First-principles data

Compound, Symmetry, Case, Method, Remark, Result
InGa3As2Sb2, "R3m, rhombohedral", +1.5% biaxial strain in the (11-20) plane, PET-OMat-S (machine-learned potential), without LO-TO splitting, highest optical phonon frequency at Γ 233 1/cm
LiThNTe, "R-3m, rhombohedral", -, DFT-PBEsol, -, lowest zone-center optical phonon frequency (negative if imaginary) 67.87 1/cm